DFT results

We ran LDA on a CuInP₂Se₆ monolayer isostructural with monolayer CuInP₂S₆ (nonpolar phase at the polar phase's lattice constants, under -2% biaxial strain) (remark: not checked against measurements) and found that its E − E_polar is -7.93 meV per 10-atom cell.
When an AgSbP₂Se₆ monolayer isostructural with monolayer CuInP₂S₆ (high-symmetry nonpolar form, at the FE lattice parameters) is calculated with LDA (remark: not checked against measurements), the E − E_polar is 68.39 meV per 10-atom cell.